Calculated properties

Within r²SCAN, La3Pd2Au in R-3c is found to have a principal component of the electric field gradient at the gold site of -23.1 ×10²¹ V/m², an asymmetry parameter of the electric field gradient at Au of 0.00, an Au quadrupolar coupling magnitude of 305 MHz and a highest zero-field quadrupole resonance frequency of the Au nuclei of 152 MHz.
Within r²SCAN, orthorhombic HfCuAu₂ in Pmmn is found to have a principal component of the electric field gradient at the hafnium site of 3.26 ×10²¹ V/m², an asymmetry parameter of the electric field gradient at Hf of 0.21, a Hf quadrupolar coupling magnitude of 265 MHz and a highest zero-field quadrupole resonance frequency of the Hf nuclei of 56.6 MHz.
Pt2CuSn in P4/mmm was studied in r²SCAN, where its principal component of the electric field gradient at the platinum site equals -16.1 ×10²¹ V/m² and its asymmetry parameter of the electric field gradient at Pt equals 0.75.
Within r²SCAN+rVV10, AuSb3 in Cmmm is found to have a principal component of the electric field gradient at the gold site of -4.08 ×10²¹ V/m², an asymmetry parameter of the electric field gradient at Au of 0.91, an Au quadrupolar coupling magnitude of 54.0 MHz and a highest zero-field quadrupole resonance frequency of the Au nuclei of 30.5 MHz.
hexagonal Y₃PtAgAuIn₃ in P-6 was studied in r²SCAN, where its principal component of the electric field gradient at the platinum site equals 34.0 ×10²¹ V/m² and its asymmetry parameter of the electric field gradient at Pt equals 0.00.
Within r²SCAN, NaPt3B in P6/mmm is found to have a principal component of the electric field gradient at the platinum site of 12.7 ×10²¹ V/m², an asymmetry parameter of the electric field gradient at Pt of 0.52, a principal component of the electric field gradient at the boron site of -0.18 ×10²¹ V/m², a B quadrupolar coupling magnitude of 0.174 MHz and a highest zero-field quadrupole resonance frequency of the B nuclei of 0.087 MHz.
hexagonal Zr₂PtAuAl₂ in P-6m2 was studied in r²SCAN, where its principal component of the electric field gradient at the gold site equals 20.5 ×10²¹ V/m², its asymmetry parameter of the electric field gradient at Au equals 0.00, its Au quadrupolar coupling magnitude equals 271 MHz and its highest zero-field quadrupole resonance frequency of the Au nuclei equals 135 MHz.
rhombohedral KSr₃IrO₆ in R-3c was studied in r²SCAN, where its principal component of the electric field gradient at the iridium site equals -37.0 ×10²¹ V/m², its asymmetry parameter of the electric field gradient at Ir equals 0.00, its Ir quadrupolar coupling magnitude equals 731 MHz and its highest zero-field quadrupole resonance frequency of the Ir nuclei equals 365 MHz.
Within r²SCAN+rVV10, hexagonal Y₆IrTe₂ in P-62m is found to have a principal component of the electric field gradient at the iridium site of 25.1 ×10²¹ V/m², an asymmetry parameter of the electric field gradient at Ir of 0.00, an Ir quadrupolar coupling magnitude of 496 MHz and a highest zero-field quadrupole resonance frequency of the Ir nuclei of 248 MHz.
Within r²SCAN, tetragonal SrIrPdSn₂ in P4/nmm is found to have a principal component of the electric field gradient at the iridium site of -1.98 ×10²¹ V/m² and an asymmetry parameter of the electric field gradient at Ir of 0.00.
Within r²SCAN, monoclinic Ca₈Ga₂Si in C2/m is found to have a principal component of the electric field gradient at the silicon site of 1.57 ×10²¹ V/m² and an asymmetry parameter of the electric field gradient at Si of 0.61.
Within r²SCAN, MgAu2Ga in P63/mmc is found to have a principal component of the electric field gradient at the gold site of -10.4 ×10²¹ V/m² and an asymmetry parameter of the electric field gradient at Au of 0.00.
Within r²SCAN+rVV10, hexagonal Ba₂AgAuSb₂ in P-6m2 is found to have a principal component of the electric field gradient at the gold site of 41.4 ×10²¹ V/m², an asymmetry parameter of the electric field gradient at Au of 0.00, an Au quadrupolar coupling magnitude of 548 MHz and a highest zero-field quadrupole resonance frequency of the Au nuclei of 274 MHz.
orthorhombic Ba₃Au₂In₃ in Cmcm was studied in r²SCAN, where its principal component of the electric field gradient at the gold site equals 23.9 ×10²¹ V/m², its asymmetry parameter of the electric field gradient at Au equals 0.50, its Au quadrupolar coupling magnitude equals 316 MHz and its highest zero-field quadrupole resonance frequency of the Au nuclei equals 164 MHz.
Within r²SCAN, tetragonal KCoOsP₂ in I-4m2 is found to have a principal component of the electric field gradient at the cobalt site of -0.46 ×10²¹ V/m².
triclinic ordered CsMg₀.₅Hg₀.₅I₃ in P1 was studied in r²SCAN+rVV10, where its principal component of the electric field gradient at the mercury site equals -19.6 ×10²¹ V/m² and its asymmetry parameter of the electric field gradient at Hg equals 0.89.